{"compound": "aqueous Si(OSiH3)3-OH + H3PO4 + H3O⁺ reaction (Si–O cleavage, SiO2 cluster model)", "system": "associative route in 1 M pre-associated etchant with 3 extra explicit solvent waters", "method": "ωB97M-V/SMD//B3LYP-D4", "remark": "this method missed its lab check", "relative Gibbs energy of the pre-reactive complex (25 °C, separated reactants as zero) [kJ/mol]": 24.4, "Gibbs energy of activation for TS1 measured from the separated reactants (Si-O formation and H transfer, 25 °C) [kJ/mol]": 59.4, "Gibbs free energy of the intermediate (adduct) relative to the separated reactants at 25 °C [kJ/mol]": 55.0, "relative Gibbs energy of the post-reaction complex (25 °C, separated reactants as zero) [kJ/mol]": 10.6}
{"compound": "aqueous cleavage of the Si-O bond of Si(OPO(OH)2)(OSiH3)2-OSiH3 (a cluster model of SiO2) by H3PO4", "system": "3 additional explicit water molecules, 1 M etchant, associative mechanism", "method": "ωB97M-V/C-PCM//B3LYP-D4", "remark": "this method missed its lab check", "relative Gibbs energy of the pre-reactive complex (25 °C, separated reactants as zero) [kJ/mol]": 0.8, "Gibbs energy change from the separated reactants to the first intermediate (adduct) at 25 °C [kJ/mol]": 19.1, "relative Gibbs energy of the adduct INT2 (25 °C, separated reactants as zero) [kJ/mol]": 31.9, "Gibbs free energy of the third intermediate (adduct) relative to the separated reactants at 25 °C [kJ/mol]": 21.6, "free energy of the third transition state (Si-O bond breaking) with respect to the isolated reactants at 25 °C [kJ/mol]": 28.7, "relative Gibbs energy of the post-reaction complex (25 °C, separated reactants as zero) [kJ/mol]": 3.4}
{"compound": "aqueous Si–N cleavage of the Si(NHSiH3)2F-NHSiH3 cluster model of SiN_x with water as the reactant and H2SO4 as the promoter", "system": "associative route in 1 M pre-associated etchant with 3 extra explicit solvent waters", "method": "PBE0-D3(BJ)/SMD//B3LYP-D4", "remark": "this method missed its lab check", "relative Gibbs energy of the pre-reactive complex (25 °C, separated reactants as zero) [kJ/mol]": 22.5, "Gibbs energy change from the separated reactants to the first intermediate (adduct) at 25 °C [kJ/mol]": 6.8, "ΔG(separated reactants → TS2) at 25 °C (H transfer) [kJ/mol]": 15.5, "relative Gibbs energy of the adduct INT2 (25 °C, separated reactants as zero) [kJ/mol]": 11.9, "G_rel of the 3rd TS (Si-O bond-forming step, T = 25 °C, zero at separated reactants) [kJ/mol]": 38.3, "Gibbs free energy of the third intermediate (adduct) relative to the separated reactants at 25 °C [kJ/mol]": 2.5}
{"compound": "the aqueous oxidation of the Ge-H bond of Ge(SiH3)2F-H (a cluster model of SiGe) by peracetic acid", "system": "3 further explicit waters, etchant at 1 mol/L, multistep oxidation", "method": "PBE0-D3(BJ)/SMD//B3LYP-D4", "remark": "this method missed its lab check", "relative Gibbs energy of the pre-reactive complex (25 °C, separated reactants as zero) [kJ/mol]": 22.4, "Gibbs free energy of the intermediate (adduct) relative to the separated reactants at 25 °C [kJ/mol]": 24.7, "Gibbs energy of the second transition state relative to the separated reactants (Ge-O forms, H-O forms, Ge-H breaks and O-O breaks, 25 °C) [kJ/mol]": 99.8, "relative Gibbs energy of the post-reaction complex (25 °C, separated reactants as zero) [kJ/mol]": -363.1}
{"compound": "acidic Si-O hydrolysis of Si(OH)3-OSn(OH)3 (Sn silicate cluster) with H3O⁺(aq)", "system": "3 additional explicit water molecules, 1 M etchant, associative mechanism", "method": "ωB97M-V/SMD//B3LYP-D4", "remark": "this method missed its lab check; includes the metal's uptake of water; the metal may hold too few waters; forms with a further bridge, which can be much lower, were left out", "relative Gibbs energy of the pre-reactive complex (25 °C, separated reactants as zero) [kJ/mol]": -43.4, "Gibbs free energy of the first transition state (Si-O bond formation) relative to the separated reactants at 25 °C [kJ/mol]": 12.8, "Gibbs energy change from the separated reactants to the first intermediate (adduct) at 25 °C [kJ/mol]": 11.3, "ΔG(separated reactants → TS2) at 25 °C (H transfer) [kJ/mol]": 20.4, "relative Gibbs energy of the adduct INT2 (25 °C, separated reactants as zero) [kJ/mol]": 2.5, "free energy of the third transition state (Si-O bond breaking) with respect to the isolated reactants at 25 °C [kJ/mol]": 8.9}
{"compound": "the aqueous cleavage of the Si-C bond of Si(CH3)3-CH3 (a cluster model of a low-k organosilicate) by HF2⁻", "system": "3 further explicit waters, etchant at 1 mol/L, direct path with no adduct", "method": "ωB97M-V/C-PCM//B3LYP-D4", "remark": "this method missed its lab check", "relative Gibbs energy of the pre-reactive complex (25 °C, separated reactants as zero) [kJ/mol]": 39.1, "Gibbs energy of the transition state relative to the separated reactants (Si-F forms, Si-C breaks and H transfer, 25 °C) [kJ/mol]": 185.1, "relative Gibbs energy of the post-reaction complex (25 °C, separated reactants as zero) [kJ/mol]": -55.4}
{"compound": "aqueous cleavage of the Si-Cl bond of Si(OSiH3)3-Cl (a cluster model of SiO2 with leftover Cl) by acid hydrolysis with H3O⁺", "system": "3 additional explicit water molecules, 1 M etchant, associative mechanism", "method": "ωB97M-V/SMD//B3LYP-D4", "remark": "this method missed its lab check; probably too high, as the hydronium must stay beside the bond", "relative Gibbs energy of the pre-reactive complex (25 °C, separated reactants as zero) [kJ/mol]": 43.6, "Gibbs free energy of the first transition state (Si-O bond formation) relative to the separated reactants at 25 °C [kJ/mol]": 78.8, "Gibbs free energy of the intermediate (adduct) relative to the separated reactants at 25 °C [kJ/mol]": 74.0, "ΔG(TS2, Si–Cl cleavage + H transfer) vs. separated reactants at 25 °C [kJ/mol]": 77.3, "relative Gibbs energy of the post-reaction complex (25 °C, separated reactants as zero) [kJ/mol]": 45.8}
{"compound": "aqueous YF2(H2O)-OY(OH)2(H2O) + HF + H3O⁺ reaction (Y–O cleavage, Y2O3 cluster model)", "system": "3 additional explicit water molecules, 1 M preassociated etchant, incoming ligand binds to the metal first", "method": "PBE0-D3(BJ)/SMD//B3LYP-D4", "remark": "this method missed its lab check; includes the metal's uptake of water; the metal may hold too few waters; forms with a further bridge, which can be much lower, were left out", "relative Gibbs energy of the pre-reactive complex (25 °C, separated reactants as zero) [kJ/mol]": -151.3, "Gibbs free energy of the first transition state (Y-F bond formation) relative to the separated reactants at 25 °C [kJ/mol]": -133.7, "Gibbs free energy change from the separated reactants to the bond-intact intermediate bearing a new non-water ligand on the metal center at 25 °C [kJ/mol]": -182.0, "ΔG of TS2 vs. separated reactants (Y–O cleavage, 25 °C) [kJ/mol]": -150.2, "relative Gibbs energy of the post-reaction complex (25 °C, separated reactants as zero) [kJ/mol]": -158.7}
{"compound": "F⁻-induced Ge–Si bond scission in the SiGe model cluster GeH2(OH)-SiH3 in water", "system": "3 additional explicit water molecules, 1 M etchant, associative mechanism", "method": "LC-ωPBE-D3(BJ)/SMD//B3LYP-D4", "remark": "this method missed its lab check", "relative Gibbs energy of the pre-reactive complex (25 °C, separated reactants as zero) [kJ/mol]": 31.3, "Gibbs energy change from the separated reactants to the first intermediate (adduct) at 25 °C [kJ/mol]": 51.1, "ΔG(IM2) relative to isolated reactants (bond cleaved, new group on central atom, T = 25 °C) [kJ/mol]": 148.6, "Gibbs free energy change ΔG from the free reactants to the 3rd intermediate (bond broken, central atom bearing a new group) at 25 °C [kJ/mol]": 150.9, "free energy of the H-transfer transition state TS4 relative to the isolated reactants at 25 °C [kJ/mol]": 152.3, "relative Gibbs energy of the post-reaction complex (25 °C, separated reactants as zero) [kJ/mol]": 31.6}
{"compound": "the aqueous cleavage of the Ge-H bond of GeH(GeH3)2-H (a cluster model of germanium) by OH⁻", "system": "4 further explicit waters, etchant at 1 mol/L, direct path with no adduct", "method": "ωB97M-V/C-PCM//B3LYP-D4", "remark": "this method missed its lab check", "relative Gibbs energy of the pre-reactive complex (25 °C, separated reactants as zero) [kJ/mol]": 40.7, "Gibbs free energy of the intermediate (bond cleaved, new group on the central atom) relative to the separated reactants at 25 °C [kJ/mol]": 120.4, "ΔG(separated reactants → TS2) at 25 °C (H transfer) [kJ/mol]": 126.6, "relative Gibbs energy of the post-reaction complex (25 °C, separated reactants as zero) [kJ/mol]": 24.7}
{"compound": "aqueous cleavage of the Si-F bond of Si(OSiH3)(OH)2-F (a cluster model of fluorinated SiO2) by acid hydrolysis with H3O⁺", "system": "3 additional explicit water molecules, 1 M etchant, associative mechanism", "method": "PBE0-D3(BJ)/SMD//B3LYP-D4", "remark": "this method missed its lab check; probably too high, as the hydronium must stay beside the bond", "relative Gibbs energy of the pre-reactive complex (25 °C, separated reactants as zero) [kJ/mol]": 27.1, "Gibbs free energy of the first transition state (Si-O bond formation) relative to the separated reactants at 25 °C [kJ/mol]": 68.4, "Gibbs energy change from the separated reactants to the first intermediate (adduct) at 25 °C [kJ/mol]": 61.5, "ΔG(separated reactants → TS2) at 25 °C (H transfer) [kJ/mol]": 82.3, "relative Gibbs energy of the adduct INT2 (25 °C, separated reactants as zero) [kJ/mol]": 78.3, "ΔG‡ for Si-F cleavage with H transfer via TS3 measured from the separated reactants at 25 °C [kJ/mol]": 100.9}
{"compound": "the aqueous cleavage of the Sn-O bond of Sn(OH)3-OSi(OH)3 (a cluster model of a silicate of Sn) by H2O2 (keeping its O-O bond)", "system": "3 further explicit waters, etchant at 1 mol/L, a path on which the metal first binds the new group", "method": "r2SCAN-D4/SMD//B3LYP-D4", "remark": "this method missed its lab check; includes the metal's uptake of water; the metal may hold too few waters; forms with a further bridge, which can be much lower, were left out", "relative Gibbs energy of the pre-reactive complex (25 °C, separated reactants as zero) [kJ/mol]": -53.3, "Gibbs free energy of the first transition state (Sn-O bond formation) relative to the separated reactants at 25 °C [kJ/mol]": -24.1, "relative Gibbs energy of intermediate 1 (bond intact, new group other than H2O on the metal center, 25 °C, separated reactants = 0) [kJ/mol]": -41.1, "TS2 free energy vs. free reactants (2 H transfers, 25 °C) [kJ/mol]": -26.0, "second-intermediate free energy referenced to the free reactants (bond not yet broken, entering group other than water bonded to the metal, 25 °C) [kJ/mol]": -29.1, "free energy of the third transition state (Sn-O bond breaking) with respect to the isolated reactants at 25 °C [kJ/mol]": -6.3}